Simulation summary

r2SCAN+rVV10 predicts that the etch step (*Si)2(*SiCl)GeCl + Cl2(g) → (*Si)2GeCl2 + *SiCl2 (Cl2 breaking the Ge-Si dimer bond; Ge in place of the reacting Si atom) on (2×1)-reconstructed Si(100) carrying one Cl on every dimer atom (1.18 nm² cell) (remark: not checked against measurements) has an initial-state adsorption energy E<sub>ads</sub> (negative values indicate binding) of -0.17 eV, an energy of the product relative to the separated reactants of -1.36 eV and a reaction energy from the separated reactants to the product, at the best site found of -1.45 eV.